Simulation summary

ordoñezite (ZnSb$_{2}$O$_{6}$), neutral Zn monovacancy, 36-atom supercell
functional: PBEsol
average outward movement of the atoms coordinating the defect site: 0.022 Å
largest host-atom relaxation distance: 0.076 Å

Sn$_{3}$TiS$_{4}$Te$_{2}$Se$_{2}$ in C2/m
functional: PET-OMAD-S (machine-learned potential)
volume: 25.1 Å3/atom

AlInO$_{3}$ in Cm
functional: PBEsol
mean separation ⟨d⟩ between aluminum and its 4 closest neighbors: 1.875 Å

β-SiC
functional: PBEsol
computed largest eigenvalue gap in the neighborhood of the Fermi level: 1.251 eV
computed HOMO-LUMO energy gap ΔE$_{HL}$: 1.251 eV
observed: band gap = 2.36 eV (3C, approximate)

PbSnCaSrO6 in No. 82
functional: PBEsol
volume: 13.6 Å3/atom

TaSi$_{3}$C$_{4}$ in P3m1, neutral C monovacancy (site 2 of 4), 32-atom supercell
functional: AM05
density of states within about 0.4 eV of the Fermi energy: 0.303 states/eV per atom

Al$_{2}$GaInSe$_{6}$ in P1, neutral Ga self-interstitial, relative to the pure elements, supercell of 30 atoms
functional: PBE
remark: doubtful: it includes the strain energy of another functional's geometry
formation energy: 1.19 eV

Li3Cl2I in I4/mmm, (110) surface, 11.0 Å film
functional: r2SCAN
remark: doubtful
conduction band minimum below the vacuum level: 1.01 eV

CdHgZnTe3 in P1, Sb substituting for Te (site 1 of 6), 1 in 18
functional: PBEsol
cell parameter a: 7.748 Å
b lattice parameter: 7.747 Å
lattice constant c: 7.781 Å
mean dopant-site bond length (CN = 4): 2.648 Å
relative change in volume per atom: -0.322 %

TiPdSi2 in Pmn21, (100) surface, 9.8 Å film
functional: PBE
remark: doubtful: it includes the strain energy of another functional's geometry
surface energy σ: 1.02 J/m²

2H-WSSe, nanosheet, 2 ML
functional: PBE+D3(BJ)
remark: doubtful
conduction band minimum below the vacuum level: 3.29 eV

A15 IrTi$_{3}$, Pt at the Ir position, site fraction 1/8
functional: PBE
ΔE$_{sub}$: -0.30 eV

gamma-CuBr in F-43m, (110) surface, 4.0 Å film
functional: RPBE
ionization potential (IP): 4.60 eV

Nb$_{2}$Hf$_{3}$CN$_{4}$ in R-3m, neutral Nb monovacancy, 40-atom supercell
functional: PBEsol
average outward movement of the atoms coordinating the defect site: 0.027 Å
largest host-atom relaxation distance: 0.113 Å

YF, nanosheet
functional: PBE
remark: doubtful: the cell's symmetry or starting geometry may have kept it from a lower structure
cell parameter a: 3.625 Å

(101) Mn$_{2}$B surface in I4/mcm, slab thickness = 4.8 Å
functional: PBE
remark: doubtful
mean nearest-neighbor separation: 2.072 Å
distance between the top and bottom atomic planes of the slab: 3.444 Å
minimum distance between any two atoms: 2.005 Å